With HISS, we obtain for Cl occupying the oxygen site in underdense a-InGaZnO4 (ρ = 4.75 g cm⁻³) (parent site O, CN = 3: Ga (1.80 Å), Zn (1.91 Å), Zn (2.10 Å)) (remark: a learned potential made the glass; not checked against measurements; one site in one model) a (1-/1+) CTL below the CBM of -0.11 eV.